[HSE] HfO2/Si(001) interface, O atom (bonded to 2 Si at 1.66 to 1.67 Å with an angle of 141°; 0.1 Å into the amorphous HfO2 from the interface) in a stack (remark: one small model of the interface): ground-state O partial charge from intrinsic atomic orbitals = -0.89 e
[HSE] m-HfO2(001)/a-SiO2 heterostructure, O atom (bonded to 1 Si at 1.61 Å and 1 Hf at 1.98 Å with an angle of 124°; 3.6 Å from the defect's centre; 0.1 Å into the amorphous SiO2 from the interface) at an O vacancy (charge -2; 1.8 Å into the monoclinic HfO2 from the interface) in a stack (remark: one small model of the interface): ground-state O partial charge from intrinsic atomic orbitals = -0.87 e
[HSE] a-Al2O3/a-InGaZn4O7 stack, O atom (bonded to 1 Al at 1.74 Å and 2 In at 2.09 to 2.14 Å; 2.3 Å into the amorphous InGaZn4O7 from the interface) in a stack (remark: one small model of the interface): ground-state O partial charge from intrinsic atomic orbitals = -0.90 e
[HSE] HfO2/SiO2 on Si(001) (model 2), O atom (bonded to 1 Si at 1.62 Å and 3 Hf at 2.19 to 2.79 Å; 1.9 Å into the amorphous HfO2 from the SiO2/HfO2 interface nearest the channel's upper face) in a stack (remark: one small model of the interface): ground-state O partial charge from intrinsic atomic orbitals = -0.91 e